Computed values

* LaErO3 (Pnma), at 300 K: r2SCAN meta-GGA single-grain lattice thermal conductivity κ$_l$ (a axis, 100 nm grain) 1.8 W m-1 K-1, κ$_L$ along b in a single 100 nm grain 1.8 W m-1 K-1, intragranular κ$_{lat}$ along the c axis (grain size 100 nm) 1.7 W m-1 K-1
* Cu$_2$HgGeTeSe$_3$ (Cm), at 300 kelvin: r2SCAN+rVV10 single-grain lattice thermal conductivity κ$_l$ (a axis, 100 nm grain) 1.1 W m-1 K-1, κ$_L$ along b in a single 100 nm grain 1.1 W m-1 K-1, intragranular κ$_{lat}$ along the c axis (grain size 100 nm) 0.93 W m-1 K-1
* CuAl5Se8 (C2), at 300 K: r2SCAN meta-GGA single-grain lattice thermal conductivity κ$_l$ (a axis, 100 nm grain) 2.8 W m-1 K-1, κ$_L$ along b in a single 100 nm grain 3.1 W m-1 K-1, intragranular κ$_{lat}$ along the c axis (grain size 100 nm) 2.8 W m-1 K-1
* Zn2NiSeO6 (C2/c), at 300 K: r2SCAN+U single-grain lattice thermal conductivity κ$_l$ (a axis, 100 nm grain) 3.8 W m-1 K-1, κ$_L$ along b in a single 100 nm grain 5.7 W m-1 K-1, intragranular κ$_{lat}$ along the c axis (grain size 100 nm) 7.0 W m-1 K-1
* W2CuYO8 (P2/c, no. 13), 300 K: r2SCAN meta-GGA single-grain lattice thermal conductivity κ$_l$ (a axis, 100 nm grain) 2.0 W m-1 K-1, κ$_L$ along b in a single 100 nm grain 0.96 W m-1 K-1, intragranular κ$_{lat}$ along the c axis (grain size 100 nm) 1.5 W m-1 K-1
* Bi2OS2 (Cmc21), at 300 K: r2SCAN meta-GGA single-grain lattice thermal conductivity κ$_l$ (a axis, 100 nm grain) 1.7 W m-1 K-1, κ$_L$ along b in a single 100 nm grain 0.75 W m-1 K-1, intragranular κ$_{lat}$ along the c axis (grain size 100 nm) 0.73 W m-1 K-1
* MgMnTi$_2$O$_6$ (R3), at 600 kelvin: r2SCAN+U single-grain lattice thermal conductivity κ$_l$ (a axis, 100 nm grain) 3.6 W m-1 K-1, κ$_L$ along b in a single 100 nm grain 3.6 W m-1 K-1, intragranular κ$_{lat}$ along the c axis (grain size 100 nm) 3.0 W m-1 K-1
* SrAl$_2$GeO$_6$ (C2/c), at 600 kelvin: r2SCAN meta-GGA single-grain lattice thermal conductivity κ$_l$ (a axis, 100 nm grain) 1.5 W m-1 K-1, κ$_L$ along b in a single 100 nm grain 1.3 W m-1 K-1, intragranular κ$_{lat}$ along the c axis (grain size 100 nm) 2.1 W m-1 K-1
* NaP2 (C2/m), at 300 K: r2SCAN meta-GGA single-grain lattice thermal conductivity κ$_l$ (a axis, 100 nm grain) 1.1 W m-1 K-1, κ$_L$ along b in a single 100 nm grain 5.8 W m-1 K-1, intragranular κ$_{lat}$ along the c axis (grain size 100 nm) 1.3 W m-1 K-1
* Na3BO3 (P21/c), at 300 K: r2SCAN meta-GGA single-grain lattice thermal conductivity κ$_l$ (a axis, 100 nm grain) 1.9 W m-1 K-1, κ$_L$ along b in a single 100 nm grain 1.5 W m-1 K-1, intragranular κ$_{lat}$ along the c axis (grain size 100 nm) 1.7 W m-1 K-1
* Ba$_5$Ti$_2$N$_6$ (P$\bar{1}$), at 600 kelvin: r2SCAN meta-GGA single-grain lattice thermal conductivity κ$_l$ (a axis, 100 nm grain) 0.73 W m-1 K-1, κ$_L$ along b in a single 100 nm grain 0.89 W m-1 K-1, intragranular κ$_{lat}$ along the c axis (grain size 100 nm) 0.91 W m-1 K-1
* SrNiTeO$_6$ (P312), at 300 kelvin: r2SCAN+U single-grain lattice thermal conductivity κ$_l$ (a axis, 100 nm grain) 8.6 W m-1 K-1, κ$_L$ along b in a single 100 nm grain 8.6 W m-1 K-1, intragranular κ$_{lat}$ along the c axis (grain size 100 nm) 3.9 W m-1 K-1
* Sr$_3$CoRuO$_6$ (C2/c), at 600 kelvin: r2SCAN+U single-grain lattice thermal conductivity κ$_l$ (a axis, 100 nm grain) 1.8 W m-1 K-1, κ$_L$ along b in a single 100 nm grain 1.4 W m-1 K-1, intragranular κ$_{lat}$ along the c axis (grain size 100 nm) 1.5 W m-1 K-1
* Mg3BiSb (P3m1), at 300 K: r2SCAN+rVV10 single-grain lattice thermal conductivity κ$_l$ (a axis, 100 nm grain) 1.1 W m-1 K-1, κ$_L$ along b in a single 100 nm grain 1.1 W m-1 K-1, intragranular κ$_{lat}$ along the c axis (grain size 100 nm) 0.86 W m-1 K-1
* Na$_2$MgSiO$_4$ (Pc), at 300 kelvin: r2SCAN meta-GGA single-grain lattice thermal conductivity κ$_l$ (a axis, 100 nm grain) 3.9 W m-1 K-1, κ$_L$ along b in a single 100 nm grain 3.3 W m-1 K-1, intragranular κ$_{lat}$ along the c axis (grain size 100 nm) 4.5 W m-1 K-1
* HgCd2Te3 (Cmc21), at 300 K: r2SCAN+rVV10 single-grain lattice thermal conductivity κ$_l$ (a axis, 100 nm grain) 0.55 W m-1 K-1, κ$_L$ along b in a single 100 nm grain 0.56 W m-1 K-1, intragranular κ$_{lat}$ along the c axis (grain size 100 nm) 0.65 W m-1 K-1
* NiGaF$_6$ (R$\bar{3}$), at 300 kelvin: r2SCAN+U single-grain lattice thermal conductivity κ$_l$ (a axis, 100 nm grain) 7.2 W m-1 K-1, κ$_L$ along b in a single 100 nm grain 7.2 W m-1 K-1, intragranular κ$_{lat}$ along the c axis (grain size 100 nm) 9.8 W m-1 K-1
* GaCrSe$_3$ (Pnma), at 600 kelvin: r2SCAN meta-GGA single-grain lattice thermal conductivity κ$_l$ (a axis, 100 nm grain) 1.3 W m-1 K-1, κ$_L$ along b in a single 100 nm grain 6.1 W m-1 K-1, intragranular κ$_{lat}$ along the c axis (grain size 100 nm) 1.4 W m-1 K-1
* Y$_4$Zr$_3$O$_{12}$ (P$\bar{1}$), at 300 kelvin: r2SCAN meta-GGA single-grain lattice thermal conductivity κ$_l$ (a axis, 100 nm grain) 4.1 W m-1 K-1, κ$_L$ along b in a single 100 nm grain 4.6 W m-1 K-1, intragranular κ$_{lat}$ along the c axis (grain size 100 nm) 3.6 W m-1 K-1
* sarcopside-type Mg$_3$(PO$_4$)$_2$, at 300 kelvin: r2SCAN meta-GGA single-grain lattice thermal conductivity κ$_l$ (a axis, 100 nm grain) 4.5 W m-1 K-1, κ$_L$ along b in a single 100 nm grain 6.9 W m-1 K-1, intragranular κ$_{lat}$ along the c axis (grain size 100 nm) 4.8 W m-1 K-1
* PrEr$_3$S$_6$ (P2$_1$/m), at 300 kelvin: r2SCAN meta-GGA single-grain lattice thermal conductivity κ$_l$ (a axis, 100 nm grain) 1.6 W m-1 K-1, κ$_L$ along b in a single 100 nm grain 3.2 W m-1 K-1, intragranular κ$_{lat}$ along the c axis (grain size 100 nm) 2.1 W m-1 K-1
* La$_4$VOSe$_6$ (P6$_3$mc), at 600 kelvin: r2SCAN meta-GGA single-grain lattice thermal conductivity κ$_l$ (a axis, 100 nm grain) 0.46 W m-1 K-1, κ$_L$ along b in a single 100 nm grain 0.46 W m-1 K-1, intragranular κ$_{lat}$ along the c axis (grain size 100 nm) 0.56 W m-1 K-1
* PbCl2-type BaBrCl, at 300 kelvin: r2SCAN+rVV10 single-grain lattice thermal conductivity κ$_l$ (a axis, 100 nm grain) 0.69 W m-1 K-1, κ$_L$ along b in a single 100 nm grain 0.78 W m-1 K-1, intragranular κ$_{lat}$ along the c axis (grain size 100 nm) 0.49 W m-1 K-1
* NiMnTeS (R3m), at 300 kelvin: r2SCAN+rVV10 (remark: metallic, and in good metals electrons carry most of the heat; the lattice part leaves out scattering by electrons, so may be too high) single-grain lattice thermal conductivity κ$_l$ (a axis, 100 nm grain) 3.1 W m-1 K-1, κ$_L$ along b in a single 100 nm grain 3.1 W m-1 K-1, intragranular κ$_{lat}$ along the c axis (grain size 100 nm) 0.72 W m-1 K-1
* CaGeIrO6 (P-31c), at 600 K: r2SCAN meta-GGA single-grain lattice thermal conductivity κ$_l$ (a axis, 100 nm grain) 4.5 W m-1 K-1, κ$_L$ along b in a single 100 nm grain 4.5 W m-1 K-1, intragranular κ$_{lat}$ along the c axis (grain size 100 nm) 1.6 W m-1 K-1
* Cu8O7 (Cm), at 300 K: r2SCAN meta-GGA single-grain lattice thermal conductivity κ$_l$ (a axis, 100 nm grain) 4.9 W m-1 K-1, κ$_L$ along b in a single 100 nm grain 8.5 W m-1 K-1, intragranular κ$_{lat}$ along the c axis (grain size 100 nm) 4.5 W m-1 K-1
* NiIn$_2$SnO$_6$ (R3), at 300 kelvin: r2SCAN+U single-grain lattice thermal conductivity κ$_l$ (a axis, 100 nm grain) 5.9 W m-1 K-1, κ$_L$ along b in a single 100 nm grain 5.9 W m-1 K-1, intragranular κ$_{lat}$ along the c axis (grain size 100 nm) 5.5 W m-1 K-1
* triclinic CoV$_2$O$_6$, at 300 kelvin: r2SCAN+U single-grain lattice thermal conductivity κ$_l$ (a axis, 100 nm grain) 3.7 W m-1 K-1, κ$_L$ along b in a single 100 nm grain 3.4 W m-1 K-1, intragranular κ$_{lat}$ along the c axis (grain size 100 nm) 3.6 W m-1 K-1
* Li2Ag3PuO6 (C2/m), at 300 K: r2SCAN meta-GGA single-grain lattice thermal conductivity κ$_l$ (a axis, 100 nm grain) 2.3 W m-1 K-1, κ$_L$ along b in a single 100 nm grain 2.1 W m-1 K-1, intragranular κ$_{lat}$ along the c axis (grain size 100 nm) 6.5 W m-1 K-1
* Sr$_3$EuRhO$_6$ (R$\bar{3}$c), at 300 kelvin: r2SCAN meta-GGA single-grain lattice thermal conductivity κ$_l$ (a axis, 100 nm grain) 2.6 W m-1 K-1, κ$_L$ along b in a single 100 nm grain 2.6 W m-1 K-1, intragranular κ$_{lat}$ along the c axis (grain size 100 nm) 4.4 W m-1 K-1
* Mg$_{14}$CoVO$_{16}$ (Pmmm), at 600 kelvin: r2SCAN+U single-grain lattice thermal conductivity κ$_l$ (a axis, 100 nm grain) 9.5 W m-1 K-1, κ$_L$ along b in a single 100 nm grain 8.3 W m-1 K-1, intragranular κ$_{lat}$ along the c axis (grain size 100 nm) 8.7 W m-1 K-1
* InSbSe (Cm), at 600 kelvin: r2SCAN+rVV10 single-grain lattice thermal conductivity κ$_l$ (a axis, 100 nm grain) 0.33 W m-1 K-1, κ$_L$ along b in a single 100 nm grain 2.2 W m-1 K-1, intragranular κ$_{lat}$ along the c axis (grain size 100 nm) 0.66 W m-1 K-1